DFT results

* Pd at the [001] Σ13 (510) symmetric tilt grain boundary in bcc Mo, most stable site, one solute atom per 0.76 nm²: r2SCAN meta-GGA r_min(Pd–Mo) measured from the solute 2.88 Å, net Bader charge of the Pd solute -0.71 e, V_Vor(Pd solute) 19.2 Å^3